First-principles data

crystal & case & functional & remark & result \\
\hline
isolated neutral B–Zn atom pair & in the lowest electronic state located & scalar-relativistic r2SCAN & - & energy of the next electron configuration found above the lowest (0.5 Å apart) 0.33 eV; energy of the next electron configuration found above the lowest (1.3 Å apart) 0.85 eV; energy of the next electron configuration found above the lowest (1.4 Å apart) 0.60 eV; energy of the next electron configuration found above the lowest (1.5 Å apart) 0.34 eV; energy of the next electron configuration found above the lowest (1.6 Å apart) 0.09 eV; energy of the next electron configuration found above the lowest (1.8 Å apart) 0.41 eV \\
amorphous InGaZnO4 (cooled at 3 K/ps) & Ga atom (with a share of the trapped electrons; neighbours O at 1.93, 2.02, 2.04 and 2.09 Å; nearest metal In at 2.76 Å; 3.01 Å from the defect) at interstitial H (charge -1; as a hydroxyl; nearest metals Zn at 2.3 Å, Zn at 2.5 Å, In at 2.6 Å, In at 2.6 Å and Ga at 3.0 Å) & HSE06 ΔSCF on r2SCAN geometries & not checked against measurements; a learned potential made the glass; it may ionize in a larger cell; metals trap two of the electrons, and in HSE06 such forms are almost never as stable as charge +1; without the cell's charged background, about 0.2 eV higher per unit of positive charge & core-level Ga 2p binding-energy shift (relative to its element's mean in the defect-free film) -0.63 eV \\
zero-bias MIM junction of FE Hf0.5Zr0.5O2(001) (Pca2_1) with Ag(111) on both sides & monodomain ordered-alloy ferroelectric 8 cation layers thick, fcc Ag constrained to its in-plane lattice, abrupt interfaces, polarization with respect to Fm-3m fluorite & LDA on r2SCAN+rVV10 geometries & the same calculation in HSE06 missed its lab check & electron barrier (interface that the polarization points away from) 1.62 eV; electron barrier (interface that the polarization points toward) 1.76 eV; hole barrier (interface that the polarization points away from) 2.37 eV; hole barrier (interface that the polarization points toward) 2.24 eV \\
substitutional B_Hf defect at the (010) 180° domain wall of Pca2_1 Hf0.5Zr0.5O2 & X2^- mode changes sign across the DW, polar layers unshifted (locally Pbca), [001] layered cation ordering, q = -1, site (0, 0, 0) in the nonpolar reference cell, 1 defect/53 Å² of DW & r2SCAN+rVV10 & - & shortest bond of B (at its best place at the wall) 1.38 Å; Bader charge of B (at its best place at the wall) 2.42 e; shortest bond of B (in its preferred domain) 1.46 Å; Bader charge of B (in its preferred domain) 2.43 e \\
melt-quenched MoO2 interlayer about 10 Å thick between bcc Mo(110) electrodes & best of 3 small samples by total energy, bottom/middle/top order, close-packed rows ∥ close-packed rows & RPBE & the same calculation in r2SCAN missed its lab check; a learned potential made the glass; the film has reacted with the leads & rigid work of separation (at the weakest rigid cut) 2.09 J/m²; relaxed work of separation (at the weakest rigid cut) 0.16 J/m²; rigid work of separation (between the lower Mo and the MoO2) 6.08 J/m²; rigid work of separation (between the MoO2 and the upper Mo) 5.21 J/m² \\
amorphous In-Ga-Zn oxide (In:Ga:Zn = 3:2:1) & Ga atom (bonded to 4 O at 1.79 to 1.90 Å) (the higher in coupling of 2 such), defect-free, quenched sample 1 & HSE06 on r2SCAN geometries & such values missed their lab check; a learned potential made the glass & quadrupole coupling C_Q of ⁷¹Ga 17.4 MHz \\
Mo(NH3)(CO)4* → Mo(NH3)(CO)3* + CO* on the Mo/N-terminated β-Mo2N(001) surface & - & harmonic transition-state theory on rev-vdW-DF2 & this method missed its lab check on barriers; only an estimate, as no saddle converged & log10 of the forward rate constant in s⁻¹ (200 °C) 8.5; log10 of the forward rate constant in s⁻¹ (300 °C) 9.1; log10 of the forward rate constant in s⁻¹ (400 °C) 9.5; log10 of the backward rate constant in s⁻¹ (300 °C, per site at unit coverages) 7.3 \\
OH-terminated amorphous Al2O3 (7.2 OH nm⁻²) & CF3C2H4SH adsorbed, surface cell area 1.11 nm² & ωB97M-V//r2SCAN+rVV10 & not checked against measurements; one patch of a glass that a learned potential made; the slab has a lower form & molecular adsorption energy (negative if bound) -1.02 eV \\
isolated Ru adatom on Ta(110) whose top layer contains Cr at a fraction of 1/4 & - & PBEsol & the same calculation in r2SCAN+rVV10 missed its lab check on metal adatoms; the added element's arrangement is assumed & adsorption energy from the free atom (negative if bound) -7.943 eV \\
transition state for the gas-phase silylation reaction Zn(C2H5)2 + Si2H6 → Zn(C2H5)(SiH3) + SiH3CH2CH3 & on the singlet potential energy surface & ωB97X-D3(BJ) & - & Si-C distance (forming bond) 2.28 Å; Si-C Mayer bond order (forming bond) 0.47 \\
single Ba impurity atom in fluorosilicate glass (FSG) (SiOF) with 7% F & net charge +1, Fermi energy at midgap, cell average over ground-state sites & r2SCAN+rVV10 on r2SCAN geometries & not checked against measurements; the glass is a bond-switching model & solution energy (against bulk Ba) -1.72 eV; solution energy (against a free Ba atom) -3.92 eV \\
tricarbonyl(1,3-cyclohexadiene)ruthenium adsorbed on dried amorphous SiO2, with strained, exposed Si and 1.4 free OH per nm² & adsorbed as the whole molecule, 0.69 per square nanometre & r2SCAN+rVV10 & this method missed its lab check; one small patch, and a learned potential made the glass; the surface is metastable, as it has a lower form & adsorption energy (negative if bound) -0.77 eV \\
NaCl-type AlN with 8.33% Mg and 8.33% Zr substitution on the cation sublattice & σ = 0, single SQS configuration, Al40Mg4Zr4N48 & r²SCAN & not checked against measurements & lattice constant a 4.130 Å \\
*CH3CH(CH3)NCCHN → *CH3C(CH3)NCCHN + *H on the Al/Co-terminated CoAl(110) facet & - & harmonic transition-state theory on r2SCAN+rVV10//rev-vdW-DF2 & the same calculation in rev-vdW-DF2 missed its lab check on barriers; the energy of spin polarization is rev-vdW-DF2's; the slab's lower magnetic state isn't used & log10 of the forward rate constant in s⁻¹ (200 °C) 5.2; log10 of the forward rate constant in s⁻¹ (300 °C) 6.5; log10 of the forward rate constant in s⁻¹ (400 °C) 7.5; log10 of the backward rate constant in s⁻¹ (300 °C, per site at unit coverages) -0.1 \\
Mo(CH3C(CH2)(CH3)N)((CH3)3CN)(N(CH3)2)2 adsorbed on Mo(111) & - & RPBE//rev-vdW-DF2 & the same calculation in rev-vdW-DF2 missed its lab check & formation energy (against Mo(s), CH4(g), NH3(g) and H2(g)) 12.85 eV \\
SiOH on the Ru/Si-terminated CsCl-type RuSi(110) surface & - & rev-vdW-DF2 & - & net Bader charge on the adsorbate 0.54 e; work function change on adsorption (one adsorbate per 0.97 nm²) -0.46 eV; highest harmonic wavenumber of the adsorbate 3683 cm-1 \\